Cs2CAs2 (I4/mmm) | DFT-HSE06 | calculated minimum direct band gap 2.144 eV | median optical transition energy E_med 3.546 eV